Simulation summary

According to PBEsol on HSE06 geometries, an As dangling bond (backed by two Ga and one In) with added F (charge 0; 0.9 Å into the In0.5Ga0.5As from the interface; nearest its centre are As at 0.9 Å, F at 0.9 Å and Ga at 2.6 Å) in a stack of Al2O3 on In0.5Ga0.5As(110) (remark: atoms' shifts narrowly missed their lab check; one small model of the interface; the alloy is an ordered stand-in) has a defect-induced initial-state ΔE_B(As 3d) for one atom at a distance of 0.9 Å from the defect center of 0.82 eV, a defect-induced initial-state ΔE_B(Ga 2p) for one atom at a distance of 2.6 Å from the defect center of 0.04 eV, a defect-induced initial-state ΔE_B(Ga 2p) for one atom at a distance of 2.8 Å from the defect center of 0.08 eV, a defect-induced initial-state ΔE_B(In 3d) for one atom at a distance of 2.9 Å from the defect center of -0.04 eV, a defect-induced initial-state ΔE_B(O 1s) for one atom at a distance of 3.0 Å from the defect center of -1.34 eV and a defect-induced initial-state ΔE_B(O 1s) for one atom at a distance of 3.1 Å from the defect center of -0.21 eV.